gas-phase reaction InMe2(NH2) → InMe(NH2) + Me | CCSD(T)//PBE0-D3(BJ) (remark: not checked against measurements) | BDE_298: 267.9 kJ mol⁻¹
gas-phase reaction SnMe3F → SnMe3 + F | PBE0-D3(BJ) | BDE_298: 504.8 kJ mol⁻¹ | ΔS_rxn at 298 K and 1 bar: 135 J/(mol K)
the gas-phase reaction GaMe2(OEt) → GaMe(OEt) + Me | CCSD(T)//PBE0-D3(BJ) (remark: not checked against measurements) | BDE_298: 317.1 kJ mol⁻¹
gas-phase reaction GaH2Ph → GaH2 + Ph | CCSD(T)//PBE0-D3(BJ) (remark: not checked against measurements) | BDE_298: 370.4 kJ mol⁻¹
gas-phase reaction SnCl3(dmae) → SnCl3 + dmae, dmae: 2-dimethylaminoethoxo | PBE0-D3(BJ) (remark: not checked against measurements) | BDE_298: 332.7 kJ mol⁻¹ | ΔS_rxn at 298 K and 1 bar: 217 J/(mol K)
gas-phase reaction GeCl4(NHMe2) → GeCl4 + HNMe2 | ωB97M(2)//PBE0-D3(BJ) (remark: not checked against measurements) | BDE_298: 31.7 kJ mol⁻¹
gas-phase reaction Cr(CO)5(PMe3) → Cr(CO)5 + PMe3 | CCSD(T)//PBE0-D3(BJ) (remark: the program warned about an electronic state) | BDE_298: 214.9 kJ mol⁻¹
the gas-phase reaction PdMe2(cod) → PdMe(cod) + Me, cod: 1,5-cyclooctadiene | ωB97M(2)//PBE0-D3(BJ) (remark: not checked against measurements) | BDE_298: 251.6 kJ mol⁻¹
gas-phase reaction Cr(CO)5(NH3) → Cr(CO)4(NH3) + CO | CCSD(T)//PBE0-D3(BJ) (remark: the program warned about an electronic state) | BDE_298: 147.1 kJ mol⁻¹
gas-phase reaction Co(SiCl3)(CO)4 → Co(CO)4 + SiCl3 | PBE0-D3(BJ) (remark: not checked against measurements) | BDE_298: 237.7 kJ mol⁻¹ | ΔS_rxn at 298 K and 1 bar: 209 J/(mol K)
the gas-phase reaction NiCl2(NH3) → NiCl2 + NH3 | CCSD(T)//PBE0-D3(BJ) (remark: the program warned about an electronic state) | BDE_298: 134.1 kJ mol⁻¹
gas-phase reaction SiF4(SMe2) → SiF4 + Me2S | ωB97M-V//PBE0-D3(BJ) (remark: not checked against measurements; a ligand is only loosely held) | BDE_298: 14.9 kJ mol⁻¹ | Gibbs energy change on reaction at 298 K and 1 bar: -21 kJ mol⁻¹ | Gibbs energy change on reaction at 500 K and 1 bar: -50 kJ mol⁻¹ | Gibbs energy change on reaction at 700 K and 1 bar: -78 kJ mol⁻¹
gas-phase reaction AlMe2Cl → AlMeCl + Me | PBE0-D3(BJ) (remark: not checked against measurements) | BDE_298: 333.0 kJ mol⁻¹ | ΔS_rxn at 298 K and 1 bar: 151 J/(mol K)
gas-phase reaction GeCl3(SMe) → GeCl3 + SMe | r²SCAN-D4//PBE0-D3(BJ) (remark: not checked against measurements) | BDE_298: 278.7 kJ mol⁻¹
gas-phase reaction BiMe2(SH) → BiMe2 + SH | CCSD(T)//PBE0-D3(BJ) (remark: not checked against measurements) | BDE_298: 243.4 kJ mol⁻¹
gas-phase reaction Y(SH)3 → Y(SH)2 + SH | r²SCAN-D4//PBE0-D3(BJ) (remark: not checked against measurements) | BDE_298: 398.2 kJ mol⁻¹
gas-phase reaction ZnCl(NHEt) → ZnCl + NHEt | ωB97M(2)//PBE0-D3(BJ) (remark: not checked against measurements) | BDE_298: 318.2 kJ mol⁻¹
gas-phase reaction Co(iPr-amd)2 → Co(iPr-amd) + iPr-amd, iPr-amd: N,N'-diisopropylacetamidinato | r²SCAN-D4//PBE0-D3(BJ) (remark: not checked against measurements) | BDE_298: 396.4 kJ mol⁻¹
gas-phase reaction SnMe3(OH) → SnMe2(OH) + Me | r²SCAN-D4//PBE0-D3(BJ) | BDE_298: 258.2 kJ mol⁻¹
gas-phase reaction Fe(CO)4 → Fe(CO)3 + CO | ωB97M-V//PBE0-D3(BJ) (remark: this method missed its lab check; unsure, as CCSD(T) disagrees; a ground state's spin is unsure) | BDE_298: 123.8 kJ mol⁻¹ | Gibbs energy change on reaction at 298 K and 1 bar: 77 kJ mol⁻¹ | Gibbs energy change on reaction at 500 K and 1 bar: 44 kJ mol⁻¹ | Gibbs energy change on reaction at 700 K and 1 bar: 12 kJ mol⁻¹
the gas-phase reaction SnCl4(PH3) → SnCl4 + PH3 | ωB97M(2)//PBE0-D3(BJ) (remark: not checked against measurements) | BDE_298: 6.6 kJ mol⁻¹
gas-phase reaction LaFCl2 → LaCl2 + F | r²SCAN-D4//PBE0-D3(BJ) (remark: not checked against measurements) | BDE_298: 661.5 kJ mol⁻¹
the gas-phase reaction Ti(SiMe3)(OMe)3 → Ti(OMe)3 + SiMe3 | PBE0-D3(BJ) (remark: not checked against measurements) | BDE_298: 189.2 kJ mol⁻¹ | ΔS_rxn at 298 K and 1 bar: 208 J/(mol K)
the gas-phase reaction TaCl4(hfac) → TaCl4 + hfac, hfac: hexafluoroacetylacetonato | PBE0-D3(BJ) (remark: not checked against measurements) | BDE_298: 392.3 kJ mol⁻¹ | ΔS_rxn at 298 K and 1 bar: 229 J/(mol K)